Na3As (P63/mmc): calculated and measured properties

Lattice constant a: calculated: DFT (PBE) 5.09 Å; DFT (PBEsol) 5.043 Å | measured: 5.098 Å (AsNa3 type (hP8)); 5.09 Å (Na3As type); 5.1 Å (DO18); 5.088 Å (Na3As type)
Density: calculated: HSEsol 2.45 g/cm³; r2SCAN+rVV10 2.45 g/cm³; DFT (PBEsol) 2.417 g/cm³; r2SCAN meta-GGA 2.42 g/cm³; DFT (PBE) 2.352 g/cm³ | measured: 2.36 g/cm³